Calculated properties

Calculations on Ga2TaNb3O12 in Cmmm with r²SCAN, of the electrons alone, at long wavelengths yield a birefringence δ of 0.897 and an index of refraction (n) of 2.701.